First-principles data

Within a mean-field microkinetic model on r²SCAN+rVV10//rev-vdW-DF2 (worse than guessing on published processes), thermal ALD of TiSi2 on Si-terminated C49-TiSi2(021) (axes a < c < b) from Ti(N(CH3)2)4, then Si2Cl6, then H2 (doses: 10 Pa for 2 s then 100 Pa for 10 s then 100 Pa for 10 s, with 5 s purges) (remark: this model missed its lab check; the model has no sink for the precursor's carbon, so any that stays limits growth; no growth of TiSi2, with solid TiN favoured; that may be false, as this functional puts deposition too far uphill; not yet steady) is found to have a net Si growth per cycle (400 °C) of 0.00 atoms/nm² and a net Ti growth per cycle (400 °C) of 0.0052 atoms/nm².

Within a mean-field microkinetic model on r²SCAN+rVV10//rev-vdW-DF2 (worse than guessing on published processes), thermal ALD of WSi2 on Si-terminated tetragonal WSi2(112) from WF6, then SiH4, then H2 (doses: 10 Pa for 2 s then 100 Pa for 10 s then 100 Pa for 10 s, with 5 s purges) (remark: this model missed its lab check; some by-products' volatility is assumed; saturation is unsure, as dense layers rebuild the surface; self-limited growth, off the film's composition) is found to have a net Si growth per cycle (300 °C) of 0.00 atoms/nm² and a net W growth per cycle (300 °C) of 1.1 atoms/nm².